{"formula": "NiFe2Hf3", "sg": "P4/mmm", "case": "+2% uniaxial strain along [100]", "xc": "r2SCAN meta-GGA", "average volume per atom [A^3/atom]": 15.6}
{"formula": "AlIn3N3P", "sg": "P3m1", "xc": "PET-OMat-S (machine-learned potential)", "average volume per atom [A^3/atom]": 17.1}
{"formula": "NiIr2CoSi2", "sg": "I-4", "xc": "DFT (PBEsol)", "average volume per atom [A^3/atom]": 13.4}
{"formula": "CdN6", "sg": "C2", "case": "-2.4% uniaxial strain along [100]", "xc": "SevenNet-l3i5+D3(BJ) (machine-learned potential)", "average volume per atom [A^3/atom]": 13.4}
{"formula": "GeGaSbSe", "sg": "P3m1", "xc": "r2SCAN+D3(BJ)", "average volume per atom [A^3/atom]": 27.3}
{"formula": "AlScN2", "sg": "R-3m", "xc": "r2SCAN meta-GGA", "average volume per atom [A^3/atom]": 9.8}
{"formula": "InSbSe2", "sg": "R-3m", "xc": "GAM", "average volume per atom [A^3/atom]": 31.0}
{"formula": "Zn2Li2RbCsO4", "sg": "C222", "case": "+1% uniaxial strain along [001]", "xc": "r2SCAN meta-GGA", "average volume per atom [A^3/atom]": 14.7}